Computed values

r2SCAN meta-GGA run on (110)-oriented Nb2Ta surface (space group I4/mmm) finished: E_surf = 2.31 J/m²
r2SCAN meta-GGA run on (100)-oriented GaCuPt2Fe4 surface (space group I4/mmm) finished: E_surf = 2.03 J/m²